Formula  Space group  System  Method  Fill factor of the top cell [%]
As3 Ga4 P1  #215  thickness: 1500, lifetime: 10  a simulation of the tandem cell  88